DFT results

When a free-standing 0.94 nm diameter [111] nanowire of W (space group Im-3m) (12 atoms per repeat) is calculated with DFT (r2SCAN) (remark: not checked against measurements), the excess energy with respect to bulk at 0 K is 1.621 eV/atom and the energy relative to bulk, normalised to the nominal surface area (T = 0 K) is 3.83 J m⁻².

We ran DFT (r2SCAN) on a freestanding 0.5 nm thick membrane with (010) surface orientation, made of orthorhombic NiSi (space group Pnma, no. 62) (3-layer slab) (remark: not checked against measurements) and found that its excess energy with respect to bulk at 0 K is 0.585 eV/atom and its energy relative to bulk, normalised to the nominal surface area (T = 0 K) is 1.97 J m⁻².

When a freestanding 1.38 nm thick membrane with (111) surface orientation, made of cubic Al (space group Fm-3m, no. 225) (6-layer slab) is calculated with DFT (r2SCAN) (remark: not checked against measurements), the excess energy with respect to bulk at 0 K is 0.134 eV/atom and the energy relative to bulk, normalised to the nominal surface area (T = 0 K) is 0.93 J m⁻².

We ran DFT (r2SCAN) on a freestanding 0.55-nm-diameter nanowire oriented along the [001] direction of orthorhombic TiSi2 (space group Cmcm, no. 63) (Ti2Si4 per period, 6 atoms in total) (remark: not checked against measurements; magnetic here, unlike the bulk, perhaps spuriously) and found that its excess energy with respect to bulk at 0 K is 1.112 eV/atom and its energy relative to bulk, normalised to the nominal surface area (T = 0 K) is 1.73 J m⁻².

We ran RPBE on rescaled r²SCAN geometries on a freestanding 0.46-nm-diameter nanowire oriented along the [110] direction of cubic PtAl (space group P2_13, no. 198) (Al4Pt4 per period, 8 atoms in total) (remark: not checked against measurements; partly reconstructed from the ideal cut) and found that its excess energy with respect to bulk at 0 K is 1.284 eV/atom and its energy relative to bulk, normalised to the nominal surface area (T = 0 K) is 1.60 J m⁻².

We ran RPBE on rescaled r²SCAN geometries on a free-standing 0.92 nm thick (111) film of TiAl (space group P4/mmm) (indices of the four-atom cell, 4 atomic layers) (remark: not checked against measurements) and found that its excess energy with respect to bulk at 0 K is 0.347 eV/atom and its energy relative to bulk, normalised to the nominal surface area (T = 0 K) is 1.57 J m⁻².

When a freestanding 0.45 nm thick membrane with (111) surface orientation, made of cubic Pt (space group Fm-3m, no. 225) (2-layer slab) is calculated with DFT (PBEsol) (remark: not checked against measurements), the excess energy with respect to bulk at 0 K is 0.790 eV/atom and the energy relative to bulk, normalised to the nominal surface area (T = 0 K) is 1.91 J m⁻².

When a freestanding 0.71 nm thick membrane with (111) surface orientation, made of cubic Al3Sc (space group Pm-3m, no. 221) (3-layer slab) is calculated with PBEsol on rescaled r²SCAN geometries (remark: not checked against measurements), the excess energy with respect to bulk at 0 K is 0.429 eV/atom and the energy relative to bulk, normalised to the nominal surface area (T = 0 K) is 1.43 J m⁻².

We ran PBEsol on rescaled r²SCAN geometries on a freestanding 0.42-nm-diameter nanowire oriented along the [111] direction of cubic CoSi (space group P2_13, no. 198) (Co5Si5 per period, 10 atoms in total) (remark: not checked against measurements; partly reconstructed from the ideal cut) and found that its excess energy with respect to bulk at 0 K is 1.764 eV/atom and its energy relative to bulk, normalised to the nominal surface area (T = 0 K) is 2.82 J m⁻².

When a free-standing 1.01 nm thick (0001) film of TaN (space group P-6m2) (7 atomic layers, both faces Ta-terminated) is calculated with DFT (r2SCAN) (remark: not checked against measurements; magnetic here, unlike the bulk, perhaps spuriously), the energy ΔE above the bulk crystal at T = 0 K with Ta metal as the reservoir for atoms in excess of stoichiometry is 0.445 eV/atom and the excess energy normalised by nominal surface area (T = 0 K, extra atoms referred to tantalum metal) is 3.34 J m⁻².

When a freestanding 1.26 nm thick membrane with (10-10) surface orientation, made of hexagonal WC (space group P-6m2, no. 187) (asymmetric slab of 10 atomic layers, C-terminated top surface) is calculated with PBEsol on rescaled r²SCAN geometries (remark: not checked against measurements), the excess energy with respect to bulk at 0 K is 0.410 eV/atom and the energy relative to bulk, normalised to the nominal surface area (T = 0 K) is 4.00 J m⁻².

When a free-standing 1.06 nm diameter [100] nanowire of WSi2 (space group I4/mmm) (21 atoms per repeat, as W7Si14) is calculated with DFT (r2SCAN) (remark: not checked against measurements; magnetic here, unlike the bulk, perhaps spuriously), the excess energy with respect to bulk at 0 K is 0.829 eV/atom and the energy relative to bulk, normalised to the nominal surface area (T = 0 K) is 2.61 J m⁻².

When a freestanding 1.07 nm thick membrane with (111) surface orientation, made of cubic NiAl (space group Pm-3m, no. 221) (13 atomic layers, symmetric Al termination) is calculated with DFT (r2SCAN) (remark: not checked against measurements), the energy ΔE above the bulk crystal at T = 0 K with Al metal as the reservoir for atoms in excess of stoichiometry is 0.218 eV/atom and the excess energy normalised by nominal surface area (T = 0 K, extra atoms referred to aluminum metal) is 1.60 J m⁻².

When a freestanding 0.47 nm thick membrane with (110) surface orientation, made of cubic Nb (space group Im-3m, no. 229) (2-layer slab) is calculated with DFT (r2SCAN) (remark: not checked against measurements), the excess energy with respect to bulk at 0 K is 1.082 eV/atom and the energy relative to bulk, normalised to the nominal surface area (T = 0 K) is 2.22 J m⁻².

When a free-standing 0.81 nm diameter [100] nanowire of RuSi (space group Pm-3m) (12 atoms per repeat, as Ru6Si6) is calculated with PBEsol on rescaled r²SCAN geometries (remark: not checked against measurements), the excess energy with respect to bulk at 0 K is 0.975 eV/atom and the energy relative to bulk, normalised to the nominal surface area (T = 0 K) is 2.55 J m⁻².

We ran PBEsol on rescaled r²SCAN geometries on a freestanding 0.95-nm-diameter nanowire oriented along the [2-1-10] direction of hexagonal MoP (space group P-6m2, no. 187) (Mo8P8 per period, 16 atoms in total) (remark: not checked against measurements) and found that its excess energy with respect to bulk at 0 K is 1.018 eV/atom and its energy relative to bulk, normalised to the nominal surface area (T = 0 K) is 2.73 J m⁻².